crystal	symmetry	system	measured	theory	remark	result
zinc silicate (Zn2SiO4)	I-42d, no. 122	Pb_Zn defect, 1 in 8	undoped Zn2SiO4 (willemite, R-3): band gap = 5.4 eV	RS-DDH	-	calculated widest gap near the Fermi level 4.666 eV; calculated gap between filled and empty levels 4.666 eV
AlGa4Sb3Se3	Pmm2, no. 25	-	-	PBEsol	doubtful: the gap is so narrow that the bands may be inverted	hole mass (harmonic mean over directions) 0.227 m_e
TaIrZn2	I-4m2, no. 119	-	-	HSEsol	-	calculated band gap 0.43 eV
Nb2GaC MAX phase	P63/mmc	Mo substituting for Nb, 1 in 16	-	HSE06	-	density of states within about 0.4 eV of the Fermi level 0.312 states/eV per atom
Ba4GeTeBr2	P2/m, no. 10	-	-	SG4	-	volume 39.1 Å³/atom
AgCuS6	C2/m, no. 12	two-dimensional structure, 1 layer	-	r2SCAN+D4	-	work function 5.19 eV
Cd2Nb2O7	C2/m	-	-	SOGGA11-X	-	median energy of the optical transitions 11.40 eV
Na3LuCl6	R3, no. 146	-	-	B1WC	-	calculated widest gap near the Fermi level 6.786 eV; calculated gap between filled and empty levels 6.786 eV
Nb3Mn8Ir	P3m1	neutral Nb vacancy (next to 1 Ir, 12 Mn and 3 Nb), 36-atom cell	-	r2SCAN	-	density of states within about 0.4 eV of the Fermi level 1.142 states/eV per atom
MgY2Sc (110) surface	P4/mmm, no. 123	12.4 Å film	-	PBEsol	-	surface energy 1.07 J/m2
Ca3Pt4Ga2	C2/m, no. 12	-	-	SevenNet-l3i5 (machine-learned potential)	-	volume 21.4 Å³/atom
Sr2IrCuO6 (100) surface	I4/m, no. 87	10.6 Å film	-	r2SCAN	not the ground state	surface energy 1.23 J/m2
Pb3Sn2S2Te3 (010) surface	Cm, no. 8	8.7 Å film	-	rev-vdW-DF2	-	electron affinity 3.97 eV
ScCo	Pm-3m, no. 221	Ir_Co defect, 1 in 16	-	r2SCAN+rVV10	-	substitution energy -1.77 eV
Ti5Ge3	P63/mcm, no. 193	Pb_Ge defect, 1 in 12	-	PBEsol	-	density of states within about 0.4 eV of the Fermi level 0.764 states/eV per atom
Ni5GeAs2	-	film, in (001) orientation,, about 11 Å thick (on the ordered crystal's own axes)	-	HSE06	-	density of states within about 0.2 eV of the Fermi level 0.354 states/eV per atom